Computed values

Crystal; System; Theory; Remark; Result
V_O near the interface of SiO2 on Si0.75Ge0.25(110), Si0.75Ge0.25 lattice-matched in plane to Si; depth 2.6 Å in a-SiO2 from interface 2, 2-fold Si-coordinated site, EF = EV(Si0.75Ge0.25), O2 molecule as reference; HISS; "one site in one model; not checked against measurements"; formation energy (q = 0) 5.41 eV
amorphous Al2O3 with 7.2 OH per nm²; "reaction C4H4N* + H2 → pyrrole + H* at a full inhibitor layer of pyrrole (bound by pyrrole + OH* → C4H4N* + H2O; 2.7 per nm²), 1.11 nm² cell, gas at 10 Pa"; transition-state theory on HSE06-D3(BJ)//r2SCAN+rVV10; "r2SCAN+rVV10 missed its lab check on layers' densities and losses; a higher saddle may lie on the way; one patch of a glass that a learned potential made; the slab has a lower form"; "Arrhenius activation energy referenced to the adsorbed state at 250 °C 1.67 eV; lg(k/s⁻¹) for the reaction starting from the adsorbed state, 250 °C -5.1; base-10 logarithm of the reverse rate coefficient in s⁻¹ at 250 °C 6.0; log10 of the reactive sticking coefficient at 250 °C -18.5"
the aqueous cleavage of the Sn-O bond of Sn(OH)2F-OSn(OH)3 (a cluster model of SnO2) by F⁻; 3 further explicit waters, etchant at 1 mol/L, a path on which the metal first binds the new group; ωB97M-V/SMD//B3LYP-D4; "this method missed its lab check; includes the metal's uptake of water; the metal may hold too few waters; forms with a further bridge, which can be much lower, were left out"; "reactant complex (RC) electronic energy relative to infinitely separated reactants -186.4 kJ/mol; electronic energy of transition state 1 (tin–fluorine bond formation) referenced to the infinitely separated reactants -165.2 kJ/mol; electronic energy, with respect to the isolated reactants, of the intermediate with the bond unbroken and a new group other than H2O bound to the metal centre -233.3 kJ/mol; electronic energy ΔE of the second TS (rupture of the Sn–O bond) measured from the separated reactants -181.4 kJ/mol; electronic energy ΔE of the product complex referenced to the free reactants -189.9 kJ/mol"
H⁻ formation from gaseous HfH4 by electron-induced ion-pair dissociation, leaving HfH3⁺; -; B2GP-PLYP-D3(BJ)//ωB97X-D3(BJ); not checked against measurements; thermodynamic threshold (T = 0 K) 10.12 eV
m-zirconia; interstitial Pt atom; r2SCAN with HSE06 band edges; "a lower state may be missing; spin-orbit coupling matters here, and is left out; less sure for a partly filled d or f shell; an unsure finite-size correction; the host's gap may be too narrow"; "(+3/+2) charge transition level above the VBM 0.79 eV; (+3/+2) charge transition level below the CBM 4.42 eV"
gas-phase ligand exchange between Rh(CH2CHCH2)3 and BCl3 to form Rh(CH2CHCH2)2Cl and BCl2CH2CHCH2; -; PW6B95-D3(BJ)//ωB97X-D3(BJ); not checked against measurements; H(products) − H(reactants) at 298 K 17.1 kJ/mol
β-Si3N4(0001) with 6.0 NH2/nm² and 6.0 NH/nm²; "band of the C-H stretch of CH3 bonded to N (the 3rd highest in wavenumber of 3 such; 3 modes per cell) at the reacting site after the step N-H* + SiMe2(NMe2)2 → N-SiMe(NMe2)2* + CH4, supercell cross-section 1.5 nm²"; rev-vdW-DF2; the product may have lower forms; average length of the stretching bonds 1.114 Å
AlH(N(CH3)3)* → Al(N(CH3)3)* + H* on the Al/Rh-terminated RhAl(110) surface; -; harmonic transition-state theory on optB88-vdW//rev-vdW-DF2; the same calculation in rev-vdW-DF2 missed its lab check on barriers; "log10(k1/s⁻¹), forward step, T = 200 °C 13.0; log10(k1/s⁻¹), forward step, T = 300 °C 13.1; log10(k1/s⁻¹), forward step, T = 400 °C 13.1; log10 of the reverse rate constant in s⁻¹ at 300 °C, per site at unit coverages 11.2"